First-principles data

compound  case  theory  remark  result
CNC(CH3)NC(ads) → CNC(CH2)NC(ads) + H(ads) on Rh(111) at an O precoverage of 9.9 nm⁻²  lateral cell area: 1.01 nm²  RPBE//rev-vdW-DF2  the layer rearranges into a higher form than its reference, and a lower one may exist; the search may have missed a lower arrangement of the layer  activation energy from the adsorbed reactant 2.69 eV; reverse reaction barrier with respect to separately adsorbed products 1.49 eV; TS energy shift, covered minus clean surface, gas-referenced 2.70 eV
reaction AlH(Cp)* → AlH* + (Cp)* on Al/Sc-terminated Al3Sc(111)  -  rev-vdW-DF2  this method missed its lab check  activation energy from the adsorbed reactant 0.58 eV
decomposition of surface-bound COOH to surface-bound COH and oxygen adatom on Ir(211)  -  RPBE//rev-vdW-DF2  -  activation energy from the adsorbed reactant 1.91 eV
AlHCl<sub>2</sub>* → AlHCl* + Cl* on the Al-terminated Al<sub>3</sub>Ti(110) surface  -  rev-vdW-DF2  this method missed its lab check  activation energy from the adsorbed reactant 0.33 eV; E<sub>a</sub>,app (from the gas-phase reactant) -1.62 eV
Al(CH<sub>3</sub>)<sub>2</sub>ClI* → Al(CH<sub>3</sub>)<sub>2</sub>I* + Cl* on the Al-terminated Al<sub>3</sub>Ta(110) surface  -  r2SCAN+rVV10//rev-vdW-DF2  the same calculation in rev-vdW-DF2 missed its lab check; an earlier saddle may be higher  activation energy from the adsorbed reactant 0.57 eV
CNH* -> NH* + C* at the Si-terminated tetragonal MoSi<sub>2</sub> (112) surface  -  r2SCAN+rVV10//rev-vdW-DF2  the same calculation in rev-vdW-DF2 missed its lab check; the barrier may be too low, as DFT didn't follow the whole path  activation energy from the adsorbed reactant 1.02 eV
surface reaction SiCl<sub>3</sub>OC(CH<sub>3</sub>)(CHC(CH<sub>3</sub>)(O))(ads) → acac(ads) + SiCl<sub>3</sub>(ads) on PtSi(011) with Si termination (lattice parameters b < a < c)  acac: acetylacetonate  rev-vdW-DF2  this method missed its lab check; a lower, chelated state may have been missed; only an estimate, as no saddle converged  activation energy from the adsorbed reactant 1.31 eV
decomposition of surface-bound Mo(CH<sub>2</sub>CHCHCH<sub>2</sub>)<sub>3</sub> to surface-bound Mo(CH<sub>2</sub>CHCHCH<sub>2</sub>)<sub>2</sub>(CH<sub>2</sub>CHCHCH) and hydrogen adatom on Mo(110)  -  optB88-vdW//rev-vdW-DF2  the same calculation in rev-vdW-DF2 missed its lab check; the barrier may be far too high, as the path may not begin at the reactant's lowest pose  activation energy from the adsorbed reactant 3.71 eV; E<sub>a</sub>,app (from the gas-phase reactant) -2.00 eV
decomposition of surface-bound SiF(CH<sub>3</sub>)<sub>2</sub> to surface-bound Si(CH<sub>3</sub>)<sub>2</sub> and fluorine adatom on W(110)  -  RPBE//rev-vdW-DF2  -  activation energy from the adsorbed reactant 0.44 eV
elementary step SiI<sub>3</sub>N(C(CH<sub>3</sub>)(NCH<sub>3</sub>))(CH<sub>3</sub>)* → SiI<sub>2</sub>N(C(CH<sub>3</sub>)(NCH<sub>3</sub>))(CH<sub>3</sub>)* + I* on CsCl-structured RuSi(110) with mixed Ru/Si termination  -  r2SCAN+rVV10//rev-vdW-DF2  the same calculation in rev-vdW-DF2 missed its lab check; a lower, chelated state may have been missed  activation energy from the adsorbed reactant 0.24 eV
Ta(NH<sub>3</sub>)Cl(ads) → Ta(NH<sub>2</sub>)Cl(ads) + H(ads) on ε-TaN(10-11) (N termination)  -  RPBE//rev-vdW-DF2  -  activation energy from the adsorbed reactant 0.67 eV
the reaction CH2C* → CHC* + H* on Hf/N-terminated HfN(100)  -  r2SCAN+rVV10//rev-vdW-DF2  the same calculation in rev-vdW-DF2 missed its lab check; the program warned about an electronic state  activation energy from the adsorbed reactant 0.34 eV
reaction Al(CH3CH(CH2)CH3)(Me-amd)* → Al(Me-amd)* + CH3CH(CH2)CH3* on Al-terminated θ-CuAl2(001)  Me-amd: N,N'-dimethylacetamidinate  r2SCAN+rVV10//rev-vdW-DF2  the same calculation in rev-vdW-DF2 missed its lab check  activation energy from the adsorbed reactant 0.83 eV
reaction CH3C(CH2)C(CH3)CH3* → dmbd* + H* on Al-terminated RuAl(100)  dmbd: 2,3-dimethylbutadiene  r2SCAN+rVV10//rev-vdW-DF2  the same calculation in rev-vdW-DF2 missed its lab check  activation energy from the adsorbed reactant 1.20 eV
CH<sub>3</sub>CCHC(CH<sub>2</sub>)O(ads) → CH<sub>3</sub>CCHCCH<sub>2</sub>(ads) + O(ads) on CoAl(110) with mixed Al/Co termination  -  rev-vdW-DF2  this method missed its lab check  activation energy from the adsorbed reactant 0.54 eV
reaction TiCpN* → TiN* + (Cp)* on N/Ti-terminated TiN(100)  -  optB88-vdW//rev-vdW-DF2  the same calculation in rev-vdW-DF2 missed its lab check  activation energy from the adsorbed reactant 1.55 eV
SiClI<sub>2</sub>* → SiClI* + I* on the Si-terminated NbSi<sub>2</sub>(10-12) surface  -  optB88-vdW//rev-vdW-DF2  the same calculation in rev-vdW-DF2 missed its lab check  activation energy from the adsorbed reactant 0.08 eV
the reaction H2* → 2 H* on Ru(0001) precovered with 13.8 H per nm²  1.02 nm² cell  optB88-vdW//rev-vdW-DF2  the same calculation in rev-vdW-DF2 missed its lab check on clean surfaces' barriers  activation energy from the adsorbed reactant 0.02 eV; reverse reaction barrier with respect to separately adsorbed products 0.76 eV; E<sub>a</sub>,app (from the gas-phase reactant) -0.12 eV; TS energy shift, covered minus clean surface, gas-referenced 0.27 eV
CH<sub>3</sub>CH(CH<sub>3</sub>)NC(CH<sub>2</sub>)NC(CH<sub>3</sub>)CH<sub>3</sub>(ads) → CH<sub>3</sub>CH(CH<sub>2</sub>)NC(CH<sub>2</sub>)NC(CH<sub>3</sub>)CH<sub>3</sub>(ads) + H(ads) on NiSi(111) with mixed Ni/Si termination  -  rev-vdW-DF2  this method missed its lab check  activation energy from the adsorbed reactant 1.75 eV
SiCl<sub>3</sub>* → SiCl<sub>2</sub>* + Cl* on the Si-terminated Mo<sub>5</sub>Si<sub>3</sub>(110) surface  -  RPBE//rev-vdW-DF2  -  activation energy from the adsorbed reactant 0.19 eV
the reaction SiH3Br* → SiH3* + Br* on Si-terminated tetragonal WSi2(112)  -  RPBE//rev-vdW-DF2  the reactant is unbound in this method, so this means little  activation energy from the adsorbed reactant 0.32 eV
CNH<sub>2</sub>* → CNH* + H* on the Si-terminated Mo<sub>3</sub>Si(110) surface  -  optB88-vdW//rev-vdW-DF2  the same calculation in rev-vdW-DF2 missed its lab check  activation energy from the adsorbed reactant 1.14 eV
CHNH<sub>2</sub>* fragmentation step giving NH<sub>2</sub>* + CH* on an Co(0001) slab  -  r2SCAN+rVV10//rev-vdW-DF2  the same calculation in rev-vdW-DF2 missed its lab check  activation energy from the adsorbed reactant 1.02 eV
reaction Ni(CH3N(CH3)CH2C(CH3)O)(dmap)* → Ni(dmap)* + CH3N(CH3)CH2C(CH3)O* on Ni-terminated δ-Ni2Si(100) (axes b < a < c)  dmap: 1-dimethylamino-2-propoxide  r2SCAN+rVV10//rev-vdW-DF2  the same calculation in rev-vdW-DF2 missed its lab check; the surface itself rearranges; the barrier may be too low, as DFT didn't follow the whole path; the barrier may be far too high, as the path may not begin at the reactant's lowest pose  activation energy from the adsorbed reactant 0.86 eV